Calculated properties

In3Al2GaP3As3 (Cm) by GLLB-SC -> hole mass (harmonic mean over directions) 0.220 m_e
BiP₂RbSe₆ (P2₁) by PBE (remark: doubtful) -> hole mass (harmonic mean over directions) 1.930 m_e
AlAs, uniaxial strain ε = +0.75% along [111] by WC -> hole mass (harmonic mean over directions) 0.229 m_e
Ba2Bi2O5 (P21/c), +1.2% biaxial strain in the (001) plane by PBE (remark: doubtful) -> hole mass (harmonic mean over directions) 1.287 m_e